C16H12FIO2S (space group P-1)
functional: r2SCAN+rVV10 shifted to the HSE06 gap
refractive index at 589 nm for light polarized at 28° to a: 1.75
RI at 589 nm (vibration direction 49° from b): 1.84
refractive index n for 589 nm light polarised at 32° to the c axis: 2.05

Sr-In-Ga compound SrInGa (space group C2/m)
functional: r²SCAN
occupation n_4p per Ga atom: 2.5
gallium 4p band centre (filled states only, Fermi level at zero): -2.66 eV